With r²SCAN+SOC, we obtain for Hf7TiZn2Ge2C4 [Cm, monoclinic] (near pair) (remark: doubtful: it includes the strain energy of another functional's geometry) a pair binding energy (negative = bound) of 0.005 eV. Calculations on the Mg-Ag-Ga compound MgAg2Ga5 [Pbam, orthorhombic] with GGA-PBEsol yield a DOS near E_F (about ±0.4 eV) of 0.334 states/eV per atom.